First-principles data

tungsten substituted for silicon at the coincidence interface between silicon-terminated CoSi2(111) and beta-Si3N4(0001), substituting at the Si site of greatest compression, areal density one solute per 0.49 nm², 4:1 cell matching, rotation angle 0°, Si3N4 in-plane strains of -1.2% and -1.2%
functional: r2SCAN
remark: not checked against measurements; an idealized interface, with no sites tried inside the Si3N4; the solute relaxes over 1 Å off that site
segregation energy relative to a substitutional site in bulk CoSi2 (negative = favorable segregation): 1.18 eV

As substituting for Si at the Σ5 (310)[001] symmetric tilt grain boundary in fluorite CoSi2, solute on the Si site 1.9 Å away from the interface plane, boundary area of 0.89 nm² per solute atom
functional: r2SCAN
remark: not checked against measurements
segregation energy relative to a substitutional site in bulk CoSi2 (negative = favorable segregation): -0.26 eV

Al substituting for Si at the coincidence interface of Si-terminated CoSi2(111) with Ru(0001), one solute atom per 0.86 nm², matched at 7:13 surface cells, rotated by 5.2°, Ru strained by 2% and 2%
functional: RPBE
remark: not checked against measurements; an idealized interface, with no sites tried inside the Ru
min E_seg vs. substitutional solute in bulk CoSi2 (E_seg < 0: segregation favored): -0.27 eV

Al substituting for Co at the coincidence interface of Si-terminated CoSi2(111) with Ta-terminated WC-type TaN(0001), substituting at the most open Co lattice site, areal density one solute per 0.86 nm², 7:12 cell matching, rotation angle 10.9°, TaN in-plane strains of -2.2% and -2.2%
functional: r2SCAN
remark: not checked against measurements; an idealized interface, with no sites tried inside the TaN
segregation energy relative to a substitutional site in bulk CoSi2 (negative = favorable segregation): -1.00 eV

Cl substituting for Si at the coincidence interface of Si-terminated CoSi2(111) with bcc Ta(110), one solute atom per 1.22 nm², matched at 5:8 surface cells, rotated by 24.7°, Ta strained by 0.5% and -1.5%
functional: PBEsol
remark: not checked against measurements; an idealized interface, with no sites tried inside the Ta
min E_seg vs. substitutional solute in bulk CoSi2 (E_seg < 0: segregation favored): -0.92 eV

substitutional C on the Si site at the Si-terminated CoSi2(111)/Ti(0001) coincidence interface, occupying the Si lattice site 0.9 Å from the boundary plane, 0.86 nm² of interface per impurity atom, 7:12 surface cell coincidence, in-plane misorientation 10.9°, Ti slab strained by -2.2% and -2.2%
functional: r2SCAN
remark: not checked against measurements; an idealized interface, with no sites tried inside the Ti; the partner has distorted; the host has moments that may be an artifact; the interface was relaxed in a higher electronic state
segregation energy relative to a substitutional site in bulk CoSi2 (negative = favorable segregation): -2.03 eV

Cl substituting for Co at the coincidence interface of Si-terminated CoSi2(111) with N-terminated wurtzite AlN(000-1), substituting for Co 1.5 Å from the interface plane, one solute atom per 1.10 nm², matched at 9:13 surface cells, rotated by 13.9°, AlN strained by 0.7% and 0.7%
functional: r2SCAN
remark: not checked against measurements; an idealized interface, with no sites tried inside the AlN
segregation energy relative to a substitutional site in bulk CoSi2 (negative = favorable segregation): -0.62 eV